Within DFT-r2SCAN, YPt (P6_3/mmc) (remark: without LO-TO splitting) is found to have a highest phonon wavenumber at q = 0 (without LO–TO splitting) of 185 cm^-1.

Ba4Sr6PdPt (C2/m) was studied in DFT-HSE06, where its average volume per atom equals 51.7 Å³ per atom.

Mo3SSe3Te2 (P3m1) (on the lattice of Zr3SSe3Te2) was studied in r2SCAN+rVV10, where its mean NN distance equals 2.617 Å and its average distance from the Mo site to its 6 nearest neighbors equals 2.659 Å.

TaW3Mo4 (Pmmm) was studied in DFT-HSE06, where its bulk modulus B0 equals 295 GPa.